Calculated properties

Q: What does HSE06 give for gallium substituting for silicon paired with an interstitial hydrogen atom in α-quartz silicon dioxide (charge -1, spin 1/2, about C1 symmetry, nucleus: O with 1 Si at 1.57 Å and 1 Ga at 1.82 Å, 1.82 Å from the atom with the most spin) (remark: this charge is never the stable one)?
A: The isotropic ¹⁷O hyperfine constant A_iso is -93.7 MHz, the electron–nuclear dipolar coupling constant T for ¹⁷O (A∥ = A_iso + 2T) is -10.3 MHz, the e²qQ/h for ¹⁷O is -4.82 MHz, the asymmetry parameter η is 0.27, the site spin magnetisation (Voronoi-cell integration) is 0.072 electrons and the spin-up minus spin-down s occupation in the atom's PAW sphere is 0.011 electrons.

Q: What does PBEsol on HSE06 geometries give for phosphorus substituting for hafnium in m-hafnia (charge 0, spin 1/2, about C1 symmetry, nucleus: O with 1 P at 1.59 Å and 2 Hf at 2.19 to 2.22 Å, 1.59 Å from the atom with the most spin) (remark: this charge is never the stable one)?
A: The isotropic ¹⁷O hyperfine constant A_iso is -19.3 MHz, the electron–nuclear dipolar coupling constant T for ¹⁷O (A∥ = A_iso + 2T) is -13.0 MHz, the e²qQ/h for ¹⁷O is -4.79 MHz and the site spin magnetisation (Voronoi-cell integration) is 0.073 electrons.